Computed values

ordered In0.5Ga0.5S0.5Te0.5, free-standing 2D crystal | SOGGA (remark: doubtful) | conduction band minimum below the vacuum level: 4.43 eV
GaB4As5 (Imm2), (100) surface, 3.5 Å film | LAK | IP: 5.63 eV
CuO3Si (Pmma), Sn_{Si}, 25% Sn-doped | GAM (remark: not the ground state) | total magnetization of the cell: 4 μB | largest on-site spin moment: 0.588 μB
AgFO (C2/m), (010) surface, film thickness 4.8 Å | DFT-LDA | calculated Eg^dir: 0.534 eV
CsGaHg2Se4 (I222), (001) surface, film thickness 4.6 Å | HSE06 hybrid DFT | conduction band minimum below the vacuum level: 2.91 eV
CoSiSr (P4/nmm), (100) surface, film thickness 9.7 Å | HSEsol | density of states within about 0.2 eV of the Fermi energy: 0.535 states/eV per atom
FeCo3Pt4 (I4/mmm), Mn substituting for Co (next to 4 Co and 8 Pt), 1 in 12 | r2SCAN meta-GGA (remark: doubtful: it includes the strain energy of another functional's geometry) | substitutional energy: -1.17 eV
ordered Ga0.6Al0.4As0.8Sb0.2 (Cm), (010) surface, film thickness 4.1 Å | PET-OMAD-S (machine-learned potential) | specific surface energy: 0.57 J/m²
Sr2HfPtO6 (C2/m), neutral Pt-on-Sr antisite, 30-atom cell | DFT (PBEsol) | calculated width of the largest electronic gap close to EF: 0.729 eV | calculated energy gap between occupied and unoccupied states: 0.729 eV
ramsdellite-type O2Ti, P_{O} (site 1 of 2), 1-in-16 replacement | HSE06 hybrid DFT (remark: doubtful: it includes the strain energy of another functional's geometry) | substitutional energy: 6.84 eV
Br6CsMnY (P312) | DFT (PBEsol) | volume per atom: 38.2 Å^3/atom
L21 MnRu2Sn, (110) surface, film thickness 6.5 Å | DFT (PBEsol) (remark: not the ground state) | specific surface energy: 2.07 J/m²